diamond cubic Si (Fd-3m), interstitial Fe, charge +1, spin 3/2, about C3v symmetry, nucleus: Si with 4 Si at 2.35 to 2.39 Å and 1 Fe at 2.78 Å, 2.78 Å from the atom with the most spin, mean of 3 alike | PBEsol on HSE06 geometries (remark: the isotropic part lacks core polarization) | ²⁹Si isotropic hyperfine coupling constant: -4.67 MHz | ²⁹Si anisotropic HFCC A_aniso (A∥ = A_iso + 2A_aniso): 0.75 MHz
beta-Si3N4 (P63/m), C on N's site next to C on N's site, charge -1, spin 1/2, on the N site with 3 Si at a mean 1.73 Å and the N site with 3 Si at a mean 1.73 Å, about C3h symmetry, nucleus: Si with 3 N at 1.74 to 1.76 Å and 1 C at 1.78 Å, 1.78 Å from the atom with the most spin, mean of 6 alike | r²SCAN on HSE06 geometries (remark: this charge is never the stable one; the isotropic part lacks core polarization) | ²⁹Si isotropic hyperfine coupling constant: 20.6 MHz | ²⁹Si anisotropic HFCC A_aniso (A∥ = A_iso + 2A_aniso): -1.63 MHz
4H-SiC, Hᵢ–Hᵢ, 4H polytype, charge -1, spin 1/2, about C1 symmetry, nucleus: Si with 4 C at 1.88 to 1.89 Å, 3.95 Å from the atom with the most spin | DD-PBE0 on HSE06 geometries (remark: this charge is never the stable one; the isotropic part lacks core polarization) | ²⁹Si isotropic hyperfine coupling constant: -26.7 MHz | ²⁹Si anisotropic HFCC A_aniso (A∥ = A_iso + 2A_aniso): -3.53 MHz
α-quartz SiO₂ (No. 154), N_O–C_Si, charge 0, spin 1/2, about C1 symmetry, nucleus: Si with 4 O at 1.61 to 1.64 Å, 3.62 Å from the atom with the most spin | PBEsol on HSE06 geometries (remark: the isotropic part lacks core polarization) | ²⁹Si isotropic hyperfine coupling constant: -1.74 MHz | ²⁹Si anisotropic HFCC A_aniso (A∥ = A_iso + 2A_aniso): -0.77 MHz